Simulation summary

- tetragonal CaIr4Sn6 in I-42m: r²SCAN mean Bader basin volume (Ca) 14.1 Å³, mean Bader basin volume (Ir) 23.4 Å³, mean Bader basin volume (Sn) 21.5 Å³
- tetragonal SrLa2InO in P4/mmm: r2SCAN+rVV10 mean Bader basin volume (Sr) 19.8 Å³, mean Bader basin volume (La) 26.4 Å³, mean Bader basin volume (In) 45.7 Å³, mean Bader basin volume (O) 13.6 Å³
- orthorhombic BaMg6Sn6 in Immm: r²SCAN mean Bader basin volume (Ba) 26.9 Å³, mean Bader basin volume (Mg) 7.9 Å³, mean Bader basin volume (Sn) 43.4 Å³
- monoclinic Ba3SrIr2O9 in C2/c: r²SCAN mean Bader basin volume (Ba) 23.9 Å³, mean Bader basin volume (Sr) 14.8 Å³, mean Bader basin volume (Ir) 11.0 Å³, mean Bader basin volume (O) 13.7 Å³
- rhombohedral Bi3Mg2Nb3O14 in R-3m: r²SCAN mean Bader basin volume (Bi) 17.1 Å³, mean Bader basin volume (Mg) 5.3 Å³, mean Bader basin volume (Nb) 8.8 Å³, mean Bader basin volume (O) 13.8 Å³
- Sc2IrO6 in P42/mnm: r²SCAN mean Bader basin volume (Sc) 8.4 Å³, mean Bader basin volume (Ir) 10.5 Å³, mean Bader basin volume (O) 13.0 Å³
- orthorhombic TbMn2O5 in Pbam: r2SCAN+U mean Bader basin volume (Tb) 13.3 Å³, mean Bader basin volume (Mn) 7.7 Å³, mean Bader basin volume (O) 11.9 Å³
- C14H20N2NaO2P in Cc: r2SCAN+rVV10 mean Bader basin volume (Na) 9.7 Å³, mean Bader basin volume (C) 9.4 Å³, mean Bader basin volume (P) 24.0 Å³, mean Bader basin volume (O) 14.9 Å³, mean Bader basin volume (N) 18.5 Å³, mean Bader basin volume (H) 7.0 Å³